| Compound | Symmetry | System | Theory | Calculated minimum direct band gap [eV] |
|---|---|---|---|---|
| cubic RaCaScSbO6 | F-43m, No. 216 | - | WC | 3.660 |
| monoclinic C2H8FN4O4P | Cc, No. 9 | under uniaxial strain of -1.6% in the [001] direction | LDA | 5.059 |
| monoclinic C3H9ClGe | P2_1/m, No. 11 | external pressure of 4 GPa | HSE06+D3 | 7.076 |
| trigonal Cd4S2SeTe | P3m1, No. 156 | under uniaxial strain of -2% in the [0001] direction | r²SCAN | 0.500 |